Computed values

When tetragonal AgZn₂AlO₄ (I4̄2m) is calculated with DFT (r2SCAN), the Bader partial charge averaged over Ag sites is 0.58 e, the Bader partial charge averaged over Zn sites is 1.30 e, the Bader partial charge averaged over Al sites is 2.55 e and the Bader partial charge averaged over O sites is -1.43 e.

We ran DFT (r2SCAN) on hexagonal La₃FeWO₆S₃ (P6₃/m) and found that its Bader partial charge averaged over La sites is 2.15 e, its Bader partial charge averaged over Fe sites is 1.27 e, its Bader partial charge averaged over W sites is 3.06 e, its Bader partial charge averaged over O sites is -1.24 e and its Bader partial charge averaged over S sites is -1.10 e.

When monoclinic C₆H₄N₁₀S₂Zn (C2/c) is calculated with r²SCAN+rVV10, the Bader partial charge averaged over Zn sites is 1.33 e, the Bader partial charge averaged over C sites is 0.89 e, the Bader partial charge averaged over N sites is -0.81 e, the Bader partial charge averaged over H sites is 0.21 e and the Bader partial charge averaged over S sites is 0.25 e.

When trigonal HgNpSnCl₆ (P312) is calculated with r²SCAN+rVV10, the Bader partial charge averaged over Hg sites is 0.07 e, the Bader partial charge averaged over Np sites is 2.29 e, the Bader partial charge averaged over Sn sites is 1.38 e and the Bader partial charge averaged over Cl sites is -0.62 e.